Calculated properties

FeTi2SbO8 (C2/m) by PBEsol+U, on the structure from r2SCAN+U => ε_inf 6.78
NaCdBSe3 (P-1) by r2SCANh => ε_inf 5.03, frequency of the softest optical mode at the Brillouin-zone center 31 cm⁻¹, ω_max(Γ) with LO–TO splitting 793 cm⁻¹
trigonal lithium niobate by HSE06 hybrid DFT => ε_inf 4.52, frequency of the softest optical mode at the Brillouin-zone center 154 cm⁻¹, ω_max(Γ) with LO–TO splitting 915 cm⁻¹ [experiment: electronic permittivity = 4.5 (single crystal, at 1060 nm, square of refractive index at 1.06 um)]
tetragonal scandium tantalate (I4_1md, No. 109) by r2SCAN meta-GGA => ε_inf 4.78, frequency of the softest optical mode at the Brillouin-zone center 99 cm⁻¹, ω_max(Γ) with LO–TO splitting 846 cm⁻¹, mean wavenumber of the polar vibrational modes 195 cm⁻¹
orthorhombic gadolinium orthoferrite by HSE06, on the structure from r2SCAN+U => ε_inf 5.12
HoSnF7 (P21) by r2SCAN0 => ε_inf 2.05, frequency of the softest optical mode at the Brillouin-zone center 33 cm⁻¹, ω_max(Γ) with LO–TO splitting 670 cm⁻¹
triclinic Ti2Po3O10 (P-1, No. 2) by HSE06 hybrid DFT => ε_inf 5.79, frequency of the softest optical mode at the Brillouin-zone center -61 cm⁻¹, ω_max(Γ) with LO–TO splitting 793 cm⁻¹
tetragonal strontium phosphide (I-42d, No. 122) by r2SCAN meta-GGA => ε_inf 8.11
orthorhombic lanthanum scandate (Imma, No. 74) by r2SCAN meta-GGA => ε_inf 4.67, frequency of the softest optical mode at the Brillouin-zone center 79 cm⁻¹, ω_max(Γ) with LO–TO splitting 694 cm⁻¹, mean wavenumber of the polar vibrational modes 107 cm⁻¹
tetragonal W2IrBa4LiO12 (P4/mmm, No. 123) by r2SCAN+U => ε_inf 5.55, wavenumber of the softest optical phonon 82 cm⁻¹, ω_max(Γ) with LO–TO splitting 807 cm⁻¹, largest principal refractive index 2.37, largest principal Born effective charge of W 10.14 e
orthorhombic Ga2Ca2O5 (Ima2, No. 46) by r2SCAN meta-GGA => ε_inf 3.62, frequency of the softest optical mode at the Brillouin-zone center 114 cm⁻¹, ω_max(Γ) with LO–TO splitting 757 cm⁻¹
GdB3O6 (P-1) by HSE06 hybrid DFT => ε_inf 2.72, frequency of the softest optical mode at the Brillouin-zone center 71 cm⁻¹, ω_max(Γ) with LO–TO splitting 1591 cm⁻¹
wurtzite aluminum nitride (P6_3mc, No. 186) by r2SCAN meta-GGA => ε_inf 4.20, frequency of the softest optical mode at the Brillouin-zone center 250 cm⁻¹, ω_max(Γ) with LO–TO splitting 924 cm⁻¹ [experiment: electronic permittivity = 4.6]
monoclinic In3Bi2Sb4S12Cl3 (C2/m, No. 12) by r2SCAN meta-GGA => ε_inf 9.28
anti-bixbyite magnesium phosphide by r2SCAN meta-GGA => ε_inf 6.41, frequency of the softest optical mode at the Brillouin-zone center 103 cm⁻¹, ω_max(Γ) with LO–TO splitting 412 cm⁻¹, mean wavenumber of the polar vibrational modes 275 cm⁻¹
Li4LuSc3C2O4 (C2/m) by r2SCAN meta-GGA => ε_inf 7.99, frequency of the softest optical mode at the Brillouin-zone center 118 cm⁻¹, ω_max(Γ) with LO–TO splitting 705 cm⁻¹, lowest polar transverse optical phonon frequency ωTO 144 cm⁻¹, birefringence in the static limit 3.53
monoclinic copper titanate (C2/m, No. 12) by HSE06, on the structure from r2SCAN+U => ε_inf 4.91
monoclinic Li7I8 (C2, No. 5) by r2SCAN meta-GGA => ε_inf 3.18
triclinic V2TiMgO8 (P-1, No. 2) by r2SCAN+U => ε_inf 5.13, frequency of the softest optical mode at the Brillouin-zone center 117 cm⁻¹, ω_max(Γ) with LO–TO splitting 1055 cm⁻¹, lowest polar transverse optical phonon frequency ωTO 138 cm⁻¹, birefringence in the static limit 2.91
triclinic Nb2LaBaO3N3 (P1, No. 1) by HSE06 hybrid DFT => ε_inf 6.79, frequency of the softest optical mode at the Brillouin-zone center 82 cm⁻¹, ω_max(Γ) with LO–TO splitting 965 cm⁻¹
tetragonal GaCuSi2P4 (I-42m, No. 121) by HSE06+D3 => ε_inf 9.85, frequency of the softest optical mode at the Brillouin-zone center 127 cm⁻¹, ω_max(Γ) with LO–TO splitting 554 cm⁻¹
trigonal Al7BN8 (P3m1, No. 156) by r2SCAN meta-GGA => ε_inf 4.33, frequency of the softest optical mode at the Brillouin-zone center 228 cm⁻¹, ω_max(Γ) with LO–TO splitting 961 cm⁻¹
hexagonal barium oxide (P6_3/mmc, No. 194) by r2SCAN meta-GGA => ε_inf 3.44, frequency of the softest optical mode at the Brillouin-zone center 78 cm⁻¹, ω_max(Γ) with LO–TO splitting 424 cm⁻¹ [experiment: BaO (Fm-3m): electronic permittivity = 4 (square of refractive index)]
tetragonal magnesium tantalate (P4_2/mnm, No. 136) by r2SCAN meta-GGA => ε_inf 4.68, wavenumber of the softest optical phonon 25 cm⁻¹, ω_max(Γ) with LO–TO splitting 891 cm⁻¹, largest principal refractive index 2.23, largest principal Born effective charge of Ta 7.72 e